Formula & System & Method & Remark & Result \\
\hline
amorphous MoO3 with 4.1 OH/nm² (model of the native oxide on Mo) & reaction [C4H9S]* + MoO2Cl2 → Cl* + [C4H9S]MoO2Cl at a full inhibitor layer of butanethiol (bound by BuSH + OH* → C4H9S* + H2O; 4.1 per nm²), surface cell area 1.46 nm² & HSE06-D3(BJ)//r2SCAN+rVV10 & not checked against measurements; one patch of a glass that a learned potential made & reaction energy including product desorption, relative to the separated reactants 1.87 eV \\
CO2* -> CO* + O* on δ-Ni2Si(100) with Ni termination, in the b < a < c setting & - & r2SCAN+rVV10//rev-vdW-DF2 & not checked against measurements & reaction energy with each species adsorbed separately -0.96 eV \\
bare Mo(110) surface & reaction Mo(CO)6 → Mo(CO)5* + CO*, surface cell area 1.12 nm² & rev-vdW-DF2//r2SCAN+rVV10 & not checked against measurements & energy of the adsorbed products relative to the separated reactants, with surface annealing -5.30 eV \\
reaction Al(Me-amd)(CH3)* → Al(Me-amd)* + CH3* on Rh(111) & Me-amd: N,N'-dimethylacetamidinate & optB88-vdW//rev-vdW-DF2 & this method puts whole depositions too far uphill & reaction energy with each species adsorbed separately 0.44 eV \\